{"formula": "tetragonal Ga2AgZr7", "sg": "P4/mmm", "case": "(201)-oriented surface", "xc": "DFT (PBEsol)", "surface energy [J m-2]": 1.84}
{"formula": "Mo3N5", "sg": "Cmcm", "case": "(001) surface", "xc": "r2SCAN+rVV10", "remark": "perhaps lowered by a distortion", "surface energy [J m-2]": 1.26}
{"formula": "Ga2TiSe4", "sg": "P3m1", "case": "(01-16) surface", "xc": "r2SCAN meta-GGA", "remark": "perhaps lowered by a distortion", "surface energy [J m-2]": 0.44}
{"formula": "rhombohedral K3H(CO3)", "sg": "R-3c", "case": "(10-14)-oriented surface", "xc": "r2SCAN+rVV10", "surface energy [J m-2]": 0.33}